Formula & Symmetry & System & lab value & Functional & Result \\
\hline
Zr₂AsTe₂ & R3̄m, #166 & spin-orbit: if heavy & - & the Boltzmann equation for a metal (on r2SCAN's electron-phonon coupling, with PBEsol's spin-orbit correction) & phonon-limited electrical resistivity at room temperature (r2SCAN, including any spin-orbit correction) 54.55 μΩ·cm; intrinsic (phonon-limited) resistivity along the easy transport direction at room temperature 39.19 μΩ·cm; ρ_max/ρ_min over crystal directions 6.43; r2SCAN electron mean free path at room temperature, including any spin-orbit correction 4.8 nm; r2SCAN Drude scattering time τ of electrons at room temperature, including any SOC correction 7.9 fs; ρ(300 K) for 8 nm × 8 nm wire (r2SCAN, SOC-corrected where applicable) 56.2 μΩ·cm \\
o-ScRuSi & - & - & - & r²SCAN & r2SCAN resistivity of a square wire of width 8 nm at room temperature 52.2 μΩ·cm \\
Rb2WO4 & C2/m & - & - & DD-RSH-CAM with spin-orbit coupling & theoretical excess of the smallest direct bandgap over the fundamental bandgap at the DD-RSH-CAM level 0.14 eV \\
CuAlTeS & I2₁2₁2₁, #24 & - & - & r²SCAN & maximum directional lattice thermal conductivity at room temperature from the Boltzmann transport equation with r2SCAN 4.01 W/m·K \\
Re₂N & P6₃/mmc, #194 & - & Re2N (phase not stated): formation enthalpy 1 kcal/mol (298 K) & GGA-PBEsol & formation energy -0.11 eV/atom \\
Ca₂LuRuO₆ & P2₁/c, #14 & - & - & r²SCAN & shear modulus 83 GPa; elastic modulus 212 GPa \\
Ti₃AlC₄ & Pm3̄m, #221 & - & - & r2SCAN, from the optical spectrum & ω_p,intra 4.69 eV \\
Sn₂Te₅ & C2/m, #12 & - & - & r²SCAN & formation energy -0.10 eV/atom \\